| crystal | space group | case | theory | remark | result |
|---|---|---|---|---|---|
| rhombohedral CdAg | R-3m, #166 | - | PBE | - | density of states within about 0.4 eV of the Fermi level 0.265 states/eV per atom; Drude plasma energy (mean over directions) 8.966 eV; Drude plasma energy (in the basal plane) 8.950 eV; Drude plasma energy (along c) 8.999 eV; resistivity times mean free path, ρλ (mean over directions) 9.225 10⁻¹⁶ Ω m²; resistivity times mean free path, ρλ (in the basal plane) 9.257 10⁻¹⁶ Ω m² |
| orthorhombic Hf2Ti2NbN5 | Imm2, #44 | (010)-oriented surface, t_film = 4.4 Å | r2SCAN | - | density of states within about 0.2 eV of the Fermi level 0.523 states/eV per atom |
| PtPdSe2S2 | P-1 | - | PBE0@PBE | doubtful: the k-points may have missed a band edge, or a crossing of bands | calculated widest gap near the Fermi level 1.636 eV; calculated gap between filled and empty levels 1.636 eV |
| Mg2CdZnO4 | Pmm2 | neutral O vacancy (site 1 of 4), 32-atom cell, from the pure elements | PBEsol | - | defect formation energy 4.54 eV |